Calculated properties

[r²SCAN+rVV10] PbHfSe3 in Pnma, no. 62: cell volume per atom = 26.7 A^3/atom
[PBEsol] Zr3Zn in Pm-3m, no. 221: cell volume per atom = 19.7 A^3/atom
[r2SCAN] DyCoGa5 in P4/mmm, no. 123: cell volume per atom = 16.8 A^3/atom
[PBEsol] La6YCd in Fm-3m, no. 225: cell volume per atom = 31.7 A^3/atom